Calculations on ZnCd4SSe2Te2 (Cm) with GGA-PBE yield an enthalpy of formation of -0.5 eV per atom.
With GGA-PBE, we obtain for Cd substituting for Na (site 2 of 2) in Na2TaNbO6 (R3) (1 in 6) (remark: doubtful) a net spin magnetization integrated over the cell of 0.188 μ_B and a highest spin moment of any atom of 0.067 μ_B.